DFT results

## rhombohedral ordered ScIn0.5Ga0.5O3 (space group R3), -3% strain along the [0001] axis, no transverse cell relaxation
PBEsol results
electron effective mass m*: 0.40 m_0

## orthorhombic Sc2YN3 (space group Immm)
PBE results
remark: without LO-TO splitting
maximum zone-center phonon frequency (no LO-TO splitting): 535 cm-1

## tetragonal ordered Sr0.5Ca0.5RuO3 (space group P4/mmm)
SCAN results
remark: doubtful
DOS within ~0.2 eV of EF: 0.224 states/eV per atom
spin polarization around the Fermi energy: -83.13 %

## monoclinic KMnS2 (space group C2/c), under uniaxial strain of +0.8% in the [100] direction
PBEsol results
magnetic moment: 0.5 μB/atom

## Li3Co2NiO6 (space group C2/m), +1.6% biaxial strain in the (001) plane
HSE06 results
magnetic moment: 0.1 μB/atom

## monoclinic ordered Hf0.25Ti0.75Si (space group Pm), +3% (001) biaxial strain
PBE results
DOS within ~0.2 eV of EF: 0.322 states/eV per atom

## PbHgTe2 (space group R-3m)
rSCAN results
V/N: 32 Å³ per atom

## rhombohedral ZnGeN2 (space group R-3m)
PBE+D3(BJ) results
min. optical phonon freq. at Γ (imag. as negative): 99.58 cm-1